DFT-r2SCAN predicts that an O atom (bonded to 1 In and 2 Ga at 1.86 to 2.14 Å) in InGaZnO4 (amorphous, quench rate = 270 K/ps) (defect-free, quenched sample 2) (remark: such values missed their lab check; a learned potential made the glass) has a nuclear quadrupole coupling constant C_Q of ¹⁷O of 5.21 MHz and an asymmetry ηQ of the quadrupole coupling tensor of 0.67.